First-principles data

formula; symmetry; system; theory; remark; result
(10-10) Ga₆P₅As surface; P31m; film thickness 11.6 Å; DFT (r2SCAN); -; surface energy per unit area 0.80 J/m^2
Cd₇ZnS₂Se₆; Pm; As on the S site (As_{S}) (next to 3 Cd and 1 Zn), site fraction 1/4; DFT (r2SCAN); doubtful; "total magnetization of the cell 0.337 Bohr magnetons; maximum site-projected spin moment 0.108 Bohr magnetons"